First-principles data

1. monoclinic In₂AgBa₂ (C2/m), Cd-on-In substitution (CdIn) (3-fold site), 1 of 12 replaced: DFT-PBEsol substitutional energy 0.33 eV
2. kaliochalcite (KH₃Cu₂S₂O₁₀), neutral S interstitial (Sᵢ), 36-atom supercell, referenced to the pure elements: DFT-r2SCAN defect formation energy 3.14 eV
3. La3NTeSe (P21/m): PET-OMAD-S (machine-learned potential) Hill shear modulus 21.87 GPa, modulus of elasticity (Hill average) 56.64 GPa, ν_VRH 0.295, longitudinal sound velocity vl (polycrystalline) 3.555 km s⁻¹, speed of sound (shear waves, polycrystal) 1.917 km s⁻¹, elastic Debye temperature θD 205.9 K
4. trigonal Ag₂Pt(101̄1) (P3̄m1), 9.2 Å thick film: r2SCAN+SOC (remark: doubtful) D(E) averaged from about 0.2 eV below to about 0.2 eV above EF 0.423 states/eV per atom
5. tetragonal Ag₂Pt₅Mg(100) (I4/mmm), 5.9 Å thick film: DFT-PBEsol D(E) averaged from about 0.2 eV below to about 0.2 eV above EF 0.926 states/eV per atom
6. tetragonal GaRh₂LaGe (I4mm), neutral Ga-on-Ge antisite (GaGe), supercell size: 25 atoms: DFT-r2SCAN D(E) averaged from about 0.4 eV below to about 0.4 eV above EF 0.472 states/eV per atom
7. tetragonal PtCoMn₆ (P4/mmm): DFT (LDA) D(E) averaged from about 0.4 eV below to about 0.4 eV above EF 1.500 states/eV per atom, spin polarization around the Fermi energy 4.43 %, maximum spin magnetic moment on a single atom 0.710 μB
8. orthorhombic NiPtFeMn (Imm2), Li-on-Ni substitution (LiNi), 1 of 8 replaced: PET-OMat-S (machine-learned potential) substitutional energy 0.32 eV